- Nb3W5 (C2): HSE06 calculated VBM–CBM gap 0.00 eV
- AsRbS2 (Cc): PBEsol lowest ω_opt(Γ) (< 0 if imaginary) 28.94 cm^-1, average high-frequency dielectric constant 4.359, directionally averaged long-wavelength refractive index 2.088
- HfMgPtRh (I-4m2): PBEsol theoretical density 12.92 g/cc, mean nearest-neighbor separation 2.768 Å, unit-cell parameter a 4.284 Å, c 7.016 Å, mean distance between the magnesium site and the 12 closest atoms 2.855 Å
- CuYZn (C2/m): r2SCAN unit-cell parameter a 9.705 Å, b-axis lattice constant 4.350 Å, c 6.938 Å, theoretical density 6.503 g/cc, mean nearest-neighbor separation 2.632 Å, lattice parameter β (conventional cell) 130.6 degrees